DFT results

| Crystal | System | Method | Remark | Share of the conduction band minimum on layer 2 from the bottom [%] | Share of the conduction band minimum on layer 3 from the bottom [%] |
|---|---|---|---|---|---|
| 3L MoS2/WS2/MoS2 (AbA BcB CbC, bottom → top) | sites labeled bottom to top, uppercase for anions and lowercase for cations, strained to the same lattice parameter | HSE06 on r2SCAN+rVV10 geometries | not checked against measurements | 0.00 | 0.00 |